Simulation summary

1. moly disilicide (I4/mmm), vanadium atom occupying a Si lattice site, element-rich limits at μi = μi(pure element) or where a vacancy formation energy reaches zero, other compounds neglected: DFT-r2SCAN (remark: not checked against measurements; may not be converged with the cell's size) heat of solution of bulk vanadium at the Mo-rich limit 1.13 eV, heat of solution of bulk vanadium at the Si-rich limit 1.84 eV
2. H_i in a-In-Ge-O (In:Ge = 5:1), EF at CBM, ½H₂ as reference state, 155-atom structure no. 1: DFT-r2SCAN (remark: a learned potential made the glass; not checked against measurements) E_form (q = +1, most stable site) -1.20 eV, most-stable-site formation energy (charge -1, only hydridic H counted at -1) 1.42 eV
3. intermediate in the aqueous cleavage of the Si-C bond of Si(CH3)(OH)2-CH3 (a cluster model of a low-k organosilicate) by HF, 3 further explicit waters, etchant at 1 mol/L, dissociative path; at this point: with the bond broken and nothing in its place: ωB97M-V/SMD//B3LYP-D4 IAO net charge q(Si) of the central atom 1.78 e, leaving C atom charge (IAO) -0.69 e
4. hydroxylated monoclinic HfO2(-111), with 2.3 terminal OH, 2.3 bridging OH and 2.3 H2O per nm², C atom (in C4H12NSi; bonded to 2 H, N and C; C-N 1.48 Å, C-C 1.52 Å) of the adsorbed product of the step O-H* + SiH2(NEt2)2 → O-SiH2(NEt2)* + HNEt2, coverage 0.76 per nm²: r2SCAN ΔSCF on r2SCAN+rVV10 geometries (remark: its lab check passed, but had no case like this; the product may have lower forms) C 1s core-level binding energy (CLBE, from the surface's pre-adsorption vacuum level, aligned to one measured peak) 290.74 eV
5. the gas-phase protolysis GaF2I + HI → GaFI2 + HF: ωB97X-D3(BJ) R_Ga–F (reacting bond in reactant 1) 1.74 Å, BO_Mayer(Ga–F) of the reacting bond in reactant 1 1.03, atomic charge of Ga in the first reactant from Hirshfeld population analysis 0.63 e, second reactant's reacting H–I bond length 1.61 Å, Mayer bond order (MBO) of the reactive H–I bond in the second reactant 0.99
6. RuAl (Pm-3m), C-N pair (interstitial C and interstitial N), CsCl type structure, 108-site supercell: DFT-r2SCAN C–N distance in the lowest-energy configuration found 4.21 Å
7. β-Si3N4(0001) with 6.0 NH2 and 6.0 NH per nm², band of the bend of NH bonded to two Si (the lower in wavenumber of 2 such; one mode per cell) at the reacting site after the step N-H* + SiHCl3 → N-SiHCl2* + HCl, 1.5 nm² cell: DFT-PBEsol (remark: such values missed their lab check in r2SCAN+rVV10; the product may have lower forms) harmonic frequency 957 cm⁻¹
8. polar Pca2₁ Hf₀.₅Zr₀.₅O₂ with cation-site Sc and anion-site F fractions of 3.12% and 1.56% respectively, zero external stress, one special quasi-random Zr₁₆Hf₁₅ScO₆₃F cell, domain-wall-free switching with interchange of the spacer and polar layers: r2SCAN+rVV10 (remark: not checked against measurements) energy of the switched state referenced to the as-built state, dopants staying on the same sites 16.4 meV per formula unit, Psp (half the switching charge along c) 52.7 μC cm⁻²